Computed values

formula, symmetry, system, functional, remark, result, measured
stibioclaudetite (SbAsO3), -, -, the RPA on formation and cohesion (on r²SCAN's orbitals), -, atomisation energy per atom within the random phase approximation (RPA) 3.99 eV per atom; energy of formation from the elements within the RPA -1.40 eV per atom, -
Ni2Mo3O8 (nickel molybdenum oxide), P63mc, -, HSE06 hybrid DFT, -, cell volume per atom 10.8 Å³ per atom, -
spinel nickel orthogermanate, -, -, r²SCAN+U, -, shear modulus 91 GPa; tensile modulus 239 GPa, -
Mn5ZnGa4 intermetallic, P4/mmm, "j: 0.38, double counting: fixed, bands: pbesol, kelvin: 600", PBEsol+DMFT at 600 K with J = 0.38 eV and a fixed double counting, -, share of the density of states projected onto magnetic ions at the poorer gap edge in dynamical mean-field theory (0 if there is no gap or a wide band sets it) 0.00 %, -
TiTa5C3, C2/m, -, r2SCAN meta-GGA, -, formation energy -0.60 eV per atom, -
Bi2GeO5, Cmc21, (401) surface, r²SCAN+rVV10, may be polar, E_surf 1.05 J m⁻², -
Sc3Fe8Al, R3m, -, r2SCAN meta-GGA, -, mass density 5.94 g/cm3; energy relative to competing phases 33 meV atom⁻¹; E_coh 4.57 eV per atom; DOS at the Fermi level 0.56 per eV per atom, -
LiYS2 (lithium yttrium sulfide), R-3m, -, r2SCAN meta-GGA, -, cell volume per atom 20.4 Å³ per atom, -
LiLaBi2 intermetallic, P4/nmm, -, r2SCAN meta-GGA, -, mass density 8.13 g/cm3; energy relative to competing phases -17 meV atom⁻¹; E_coh 3.42 eV per atom; DOS at the Fermi level 0.28 per eV per atom, -
MgGa2GeN4, I-42m, -, the RPA on formation and cohesion (on r²SCAN's orbitals), -, atomisation energy per atom within the random phase approximation (RPA) 4.37 eV per atom; energy of formation from the elements within the RPA -0.65 eV per atom, -
KAgSe2 (potassium silver selenide), Pmmm, (011) face, r²SCAN+rVV10, -, WF 5.09 eV, -
V2GaN, P63/mmc, -, "r²SCAN+DMFT at 600 K with a fixed double counting, paramagnetic", -, PM-state E_gap (DMFT) 0.0 eV; correlation-induced mass enhancement calculated with DMFT 1.30, -
MnCoCuGe2 (manganese cobalt copper germanide), Pmma, -, DFT (PBEsol), -, bulk modulus 158 GPa, -
MgMnN2, R-3m, -, r2SCAN meta-GGA, -, magnetic moment per atom 0.00 μB/atom, -
mawbyite (PbFe2(AsO4)2(OH)2), -, -, r²SCAN+U, -, magnetic moment per atom 0.00 μB/atom, -
HfZr2Sn4Sb2 (hafnium zirconium tin antimonide), C2, -, r2SCAN meta-GGA, -, magnetic moment per atom 0.00 μB/atom, -
silicon(II) sulfide, Pnma, -, HSE06 hybrid DFT, -, calculated band gap 0.27 eV, -
TeF6, R-3, -, r²SCAN+rVV10, -, mass density 4.17 g/cm3; energy relative to competing phases -575 meV atom⁻¹; E_coh 3.34 eV per atom, "TeF6 (phase not stated): density 4.009 g/cm³ (82 K, solid at -191 C)"
CrCl2F, Immm, -, r²SCAN+rVV10, -, bulk modulus 36 GPa, -
Sr2NiNbO6 (strontium nickel niobium oxide), I4/m, (121) face, r2SCAN meta-GGA, -, E_surf 1.08 J m⁻², -
LiMoN2, R3m, -, r2SCAN meta-GGA, -, calculated band gap 0.00 eV, -
TaNiPt2, Pmmn, -, "r²SCAN+DMFT at 600 K with a fixed double counting, paramagnetic", -, PM-state E_gap (DMFT) 0.0 eV; correlation-induced mass enhancement calculated with DMFT 1.18; DMFT electronic specific heat coefficient per formula unit 4.5 mJ/(mol K²); largest instantaneous local magnetic moment along one axis from DMFT 0.98 μB; largest PM-state long-lived site magnetic moment along one axis calculated with DMFT 0.08 μB, -
anti-Ruddlesden-Popper Sr4P2O, I4/mmm, -, GW (G0W0 from HSE06), -, calculated band gap 2.57 eV, -
zinc-blende aluminium nitride, -, -, "r²SCAN+rVV10, Reuss's bound at 300 K", -, r2SCAN Reuss-averaged bulk modulus at 300 K 206.3 GPa, "AlN (wurtzite, P63mc): bulk modulus 210.1 GPa (Brillouin scattering)"
mullite-type Bi2Ga4O9, -, -, r²SCAN+rVV10, -, magnetic moment per atom 0.00 μB/atom, -
ScHBr2, P63/mmc, -, HSE06 hybrid DFT, -, calculated E_g (direct) 3.77 eV, -
A15 Ta3Sn, -, -, r2SCAN meta-GGA, -, formation energy -0.08 eV per atom, -
La2CoSi, R3m, -, r2SCAN meta-GGA, -, cell volume per atom 28.0 Å³ per atom, -
NaAcS2 (sodium actinium sulfide), I41/amd, (001) face, r²SCAN+rVV10, -, ionization energy 4.67 eV, -
CuCd2InSe4 (copper cadmium indium selenide), I-42m, -, r²SCAN+rVV10, -, cell volume per atom 26.2 Å³ per atom, -
CaBeP (calcium beryllium phosphide), P63/mmc, -, r2SCAN meta-GGA, -, cell volume per atom 17.0 Å³ per atom, -
Ti5GaSb3, P63/mcm, -, r2SCAN meta-GGA, -, mass density 6.98 g/cm3; energy relative to competing phases -36 meV atom⁻¹; E_coh 4.39 eV per atom; DOS at the Fermi level 0.53 per eV per atom, -